Simulation summary

hexagonal TaNaTe2 (P63/mmc, No. 194) by HSE → calculated bandgap energy 0.83 eV
trigonal MgLiI3 (P-31m, No. 162) by r2SCAN+rVV10 → calculated bandgap energy 3.85 eV